| Compound | Symmetry | Case | Theory | Remark | Atomic volume [A^3/atom] |
|---|---|---|---|---|---|
| NiCaS2 | Cmcm, no. 63 | - | DFT (r2SCAN) | - | 20 |
| NaIF6 | R-3, no. 148 | - | DFT (r2SCAN) | - | 14 |
| ScY3Mg2 | P4/mmm, no. 123 | - | DFT-LDA | - | 26 |
| As4Se5 | P21/m, no. 11 | P = 1.5 GPa | rVV10 | - | 27 |
| ZrRu3B | Pm-3m | - | r²SCAN+rVV10 | - | 14 |
| Al3NPAs | Cm, no. 8 | - | DFT (PBEsol) | doubtful: it relaxed to a cell whose proportions differ from the given one's by over 8% | 17 |
| TaNb2N5 | Cmc21 | - | PET-OMat-S (machine-learned potential) | - | 13 |
| SnMgPb2Se4 | P2/m, no. 10 | - | MACE-MPA-0 (machine-learned potential) | - | 27 |
| TaLiN2 | R-3m, no. 166 | - | DFT (r2SCAN) | - | 10 |
| Ta2VCN2 | Ama2 | - | SevenNet-l3i5 (machine-learned potential) | - | 11 |
| In3Al2Sb2As3 | R3m | +1% uniaxial strain along [1-100] | DFT (PBEsol) | - | 29 |
| 1T-HfSe2 | P-3m1 | - | HSE06+D3(BJ) | - | 23 |
| Al3Cu2Ta3 | P3m1, no. 156 | - | EAM (force field) | - | 18 |
| Mo2W2S7Se | P3m1, no. 156 | - | GFN1-xTB (tight binding) | doubtful: it relaxed to a cell whose proportions differ from the given one's by over 8% | 18 |
| Ru2TaGe | Fm-3m, no. 225 | - | DFT (r2SCAN) | - | 15 |
| RuNb3 | Fm-3m, no. 225 | - | hybrid DFT (HSE06) | - | 16 |